{"formula": "GeSi3", "sg": "R3m", "case": "P substituting for Si (next to 3 Ge and 1 Si), under +1.5% of biaxial strain in the (0001) plane ({111} on the underlying cubic axes), 1 in 21", "xc": "GFN1-xTB (tight binding)", "calculated largest energy gap near the Fermi level [eV]": 0.387, "calculated energy separation between the highest filled and lowest empty states [eV]": 0.000}